First-principles data

| Formula | Space group | Case | Theory | Remark | Result | observed |
|---|---|---|---|---|---|---|
| layered perovskite Sr2RuO4 | I4/mmm | -4.5% biaxial strain in the (001) plane, other dimensions held | CHGNet 0.3.0 (machine-learned potential) | - | total energy per atom referenced to zero strain 65.64 meV atom⁻¹; average in-plane stress (σ_xx + σ_yy)/2 (tensile > 0) -19.46 GPa | - |
| FeAsP | P41212, No. 92 | - | DFT (PBE) | - | formation energy from the elements -0.01 eV/atom | - |
| δ′-LiAl3 | Pm-3m | - | DFT (r2SCAN) | - | N(E) within ~0.2 eV of E_F 0.302 states/eV per atom; mean Fermi speed 12.24 10⁵ m/s | - |
| GeTe | - | sheet | DFT-LDA | - | ionization energy 4.28 eV | - |
| indium nitride | - | - | DFT-LDA | - | bulk modulus B_0 144 GPa | bulk modulus 144 GPa (wurtzite, X-ray diffraction) |
| HfZrO4 | R-3m | - | DFT (PBE) | - | lattice parameter a 3.603 angstrom; cell parameter along the c axis 17.65 angstrom; ρ 8.378 g/cm^3; mean NN distance 2.199 angstrom | - |
| In3AlP2Sb2 | Amm2 | - | PET-MAD-S 1.6 (machine-learned potential) | - | bulk modulus B_0 55 GPa | - |
| aluminum phosphate | I-4, No. 82 | biaxially strained by -1.5% in the (001) plane | DFT (r2SCAN) | without LO-TO splitting | maximum zone-center phonon frequency (no LO-TO splitting) 1109 cm-1 | - |
| boron arsenide | - | sheet | DFT (PBE) | - | ionization energy 4.97 eV | - |
| W2SSe3 | - | sheet, +1% biaxial strain in its plane | PET-OMat-S (machine-learned potential) | - | total energy per atom referenced to zero strain 2.423 meV atom⁻¹; mean in-plane stress (σ_xx + σ_yy)/2 (negative in compression) 1.179 N/m | - |
| zirconium titanium platinum silicide Zr2TiPtSi4 | Pm, No. 6 | biaxially strained by +1% in the (100) plane | DFT (PBE) | - | N(E) within ~0.2 eV of E_F 0.496 states/eV per atom; total energy per atom referenced to zero strain 1.773 meV atom⁻¹; average in-plane stress (σ_xx + σ_yy)/2 (tensile > 0) 1.563 GPa | - |
| yttrium scandium nitride YScN2 | P3m1, No. 156 | biaxially strained by +2% in the (0001) plane | DFT (PBEsol) | - | lattice parameter a 3.369 angstrom; cell parameter along the c axis 16.01 angstrom; ρ 5.125 g/cm^3; mean NN distance 2.345 angstrom; shortest Sc–X distance (X in the first shell) 2.313 angstrom; longest Sc bond length in the first coordination shell 2.320 angstrom | - |
| MoVTe2Se2 | P3m1, No. 156 | biaxially strained by +1% in the (0001) plane | rev-vdW-DF2 | - | strain perpendicular to the (0001) plane -0.597 % | - |
| BiSbSe3 | - | sheet | DFT-LDA | - | calculated VBM–CBM gap 0.64 eV | - |
| AuB3As3 | Pm, No. 6 | - | PET-MAD-S 1.6 (machine-learned potential) | - | lowest Γ-point phonon frequency excluding acoustic modes (imaginary reported as negative) -100.1 cm-1 | - |
| Sc2InN3 | P-3m1 | at 4.5 GPa | revPBE | - | electron band mass 0.51 m₀ | - |
| ordered Si0.5Ge0.5 | P21/m, No. 11 | biaxially strained by +2.4% in the (001) plane | DFT (PBE) | doubtful: the gap is so narrow that the bands may be inverted | electron band mass 0.13 m₀ | - |
| low cristobalite (silica) | - | biaxially strained by +1.5% in the (001) plane | non-SCC DFTB (tight binding) | - | total energy per atom referenced to zero strain 1.331 meV atom⁻¹; average in-plane stress (σ_xx + σ_yy)/2 (tensile > 0) 1.029 GPa | - |
| MgGeTi2O6 | R3 | - | LDA+U | - | electron band mass 2.21 m₀ | - |
| indium fluoride | R-3c, No. 167 | - | DFT (PBEsol) | doubtful | lattice parameter a 5.406 angstrom | a = 5.419, c = 14.43 Å (VF3 type) |
| SnMg3Hf4O12 | Im-3 | - | MACE-MPA-0 (machine-learned potential) | - | polycrystalline longitudinal sound velocity 6.437 km s⁻¹; transverse elastic wave velocity in the polycrystal 3.545 km s⁻¹; Debye temperature from elastic wave velocities 512.4 K | - |
| anti-Ruddlesden-Popper Sr4P2O | I4/mmm, No. 139 | biaxially strained by +4.5% in the (001) plane | PBE+D3 | - | directional harmonic mean hole mass ⟨1/m_h*⟩⁻¹ 0.447 m₀; total energy per atom referenced to zero strain 34.38 meV atom⁻¹; average in-plane stress (σ_xx + σ_yy)/2 (tensile > 0) 4.192 GPa | - |
| rutile tungsten dioxide | - | - | DFT (PBEsol) | - | ρ 10.85 g/cm^3; mean NN distance 1.968 angstrom; lattice parameter a 4.965 angstrom; cell parameter along the c axis 2.681 angstrom; average distance from the W site to its 6 nearest neighbors 2.018 angstrom | WO2 (P21/c): density 11.05 g/cm³ |
| rhombohedral La2Ni7 | - | biaxially strained by -2% in the (0001) plane | PET-MAD-S 1.6 (machine-learned potential) | - | total energy per atom referenced to zero strain 8.322 meV atom⁻¹; average in-plane stress (σ_xx + σ_yy)/2 (tensile > 0) -4.684 GPa | - |